Q: What does r²SCAN+rVV10 give for amorphous Si25Sb15Se60 (remark: a learned potential made the glass; this method failed its lab check; its conductivities tend to be low)?
A: The Allen-Feldman thermal conductivity (600 K) is 0.141 W/(m K).

Q: What does r²SCAN+rVV10 give for amorphous 62ZnO·20WO$_3$·18GeO$_2$ (remark: a learned potential made the glass; this method failed its lab check; its conductivities tend to be low)?
A: The Allen-Feldman thermal conductivity at 300 K is 0.644 W/(m K) and the thermal diffusivity at 300 K is 0.261 mm²/s.